| compound | space group | case | functional | remark | result |
|---|---|---|---|---|---|
| AgCu<sub>2</sub>GaTe<sub>4</sub> | Fmm2, no. 42 | - | HSE06 | - | electronic density of states near the Fermi level (within about 0.4 eV) 0.482 states/eV per atom |
| CdSnO<sub>2</sub> | Pmn2<sub>1</sub>, no. 31 | [010] axis strained uniaxially by +0.75% | r2SCAN+rVV10 | - | cell volume per atom 15.5 Å^3/atom |
| stannite Ag2ZnSiSe4 | I-42m | - | r²SCAN | - | cell volume per atom 24.1 Å^3/atom |
| Cs<sub>2</sub>Pb<sub>2</sub>AsP | R3m, no. 160 | - | r²SCAN | - | average electron effective mass 0.48 m_e |
| Pb<sub>2</sub>Sn<sub>2</sub>HgS<sub>5</sub> | Cm, no. 8 | ordered Cm structure with 62% unlike-atom pairs | r²SCAN | - | calculated density 6.466 g/cm3; mean nearest-neighbor separation 2.629 Å; lattice constant a 34.62 Å; length of lattice vector b 4.189 Å; c 7.264 Å; cell angle beta (conventional cell) 99.12 deg |
| Ag<sub>2</sub>Al | I4/mmm, no. 139 | - | LDA | - | cell volume per atom 15.5 Å^3/atom |
| W<sub>3</sub>VS<sub>8</sub> | P-6m2, no. 187 | - | LDA (VWN) | - | electronic density of states near the Fermi level (within about 0.4 eV) 0.216 states/eV per atom; spin polarization ratio near the Fermi energy -2.32 %; largest single-site spin moment (m<sub>max</sub>) 0.261 Bohr magnetons |
| K<sub>2</sub>NiCl<sub>5</sub> | I4mm, no. 107 | - | HSE06 | - | ΔE<sub>f</sub> -1.44 eV atom⁻¹ |
| RhPt2Cu4Ni | I4/mmm | - | HISS+SOC | - | cell volume per atom 12.8 Å^3/atom |
| ZrNbSe<sub>4</sub> | P2/m, no. 10 | - | r2SCAN+rVV10 | - | cell volume per atom 23.7 Å^3/atom |
| Mg<sub>2</sub>ZnAs<sub>2</sub> | Ibam, no. 72 | [001] axis strained uniaxially by +3% | PBEsol | - | E(ε) − E(0) 2.455 meV atom⁻¹; uniaxial stress (tension positive) 1.339 GPa |
| Au₄B₄TeSSe₆ | #1 | - | BEEF-vdW | - | ΔE<sub>f</sub> 0.05 eV atom⁻¹ |
| Ni<sub>4</sub>CuIn | F-43m, no. 216 | - | PBEsol | - | calculated band gap 0.00 eV |
| Na<sub>3</sub>VTe<sub>4</sub> | R3m, no. 160 | - | BEEF-vdW | - | elastic stiffness constant C<sub>33</sub> 26.35 GPa; elastic stiffness constant C<sub>44</sub> 6.99 GPa; Poisson's ratio (Voigt–Reuss–Hill average) 0.359; polycrystalline longitudinal sound velocity 2.591 km s⁻¹; transverse sound velocity v<sub>t</sub> of the polycrystalline aggregate 1.214 km s⁻¹; θ<sub>D</sub> from the mean sound velocity 128.9 K |
| Sr2V2O7 | C2/m | - | PET-OMat-S (machine-learned potential) | - | wavenumber of the lowest-lying optical phonon at the Brillouin zone centre (negative if imaginary) 71.00 cm-1 |
| Zn<sub>3</sub>Hg<sub>2</sub>STe<sub>4</sub> | R3m, no. 160 | same cell size and shape as Cd<sub>3</sub>Hg<sub>2</sub>STe<sub>4</sub> | PBEsol | - | mean nearest-neighbor separation 2.704 Å; average Zn-site bond length (4 nearest neighbors) 2.724 Å |
| AgAlGeO<sub>4</sub> | I-4, no. 82 | +2.4% (001) biaxial strain, out-of-plane dimension fixed | PBEsol | - | average electron effective mass 0.52 m_e |
| MnZnGa4O8 | F-43m | +1% biaxial strain in the (111) plane | r²SCAN | - | average electron effective mass 0.25 m_e |
| Na<sub>2</sub>Ga<sub>2</sub>SeTe<sub>3</sub> | Fmm2, no. 42 | -1.2% (010) biaxial strain | SevenNet-l3i5 (machine-learned potential) | - | E(ε) − E(0) 1.329 meV atom⁻¹; half-trace of the in-plane stress tensor (compression negative) -0.643 GPa |
| RbAgSiCl<sub>6</sub> | P312, no. 149 | - | GLLB-SC | - | calculated smallest valence-to-conduction band gap at the same k-point 5.747 eV |
| Hg<sub>3</sub>S<sub>2</sub>Se | P-4m2, no. 115 | - | PBEsol | doubtful: two programs disagree under PBEsol | extinction coefficient κ (λ = 589 nm) 1.046 |
| MoMnAs | P4/nmm, no. 129 | - | optB86b-vdW | - | calculated band gap 0.00 eV |
| SrVSbO<sub>6</sub> | P-1, no. 2 | ordered P-1 structure with 33% unlike-atom pairs | r²SCAN | - | ΔE<sub>f</sub> -2.43 eV atom⁻¹ |
| In2Br3I3 | P-6 | at 3 GPa | DD-RSH-CAM | - | calculated band gap 2.70 eV |